Simulation summary

## Ti2CuAl in P4/mmm
r2SCAN meta-GGA results
remark: without LO-TO splitting
highest-frequency Γ mode without LO–TO splitting: 368 cm⁻¹

## L10 ZnPt in P4/mmm
HSE12 results
DOS near EF (about ±0.4 eV): 0.172 states/eV per atom
max. Γ phonon freq. (computed cell): 196.8 cm⁻¹

## KBrF2 in P63/mmc
DFT (PBEsol) results
static dielectric constant κ: 5.5

## Pb2Sn2HgS5 in Cm, +1.5% biaxial strain in the (010) plane
HSE06 hybrid DFT results
remark: without LO-TO splitting
highest-frequency Γ mode without LO–TO splitting: 339 cm⁻¹